Computed values

crystal & space group & system & method & electronic density of states near the Fermi level (within about 0.4 eV) [states/eV per atom] \\
\hline
cubic Pt$_{7}$Cu & Fm-3m & Na-on-Pt substitution (next to 12 Pt), substitution level 1/28 & GGA-PBEsol & 1.088 \\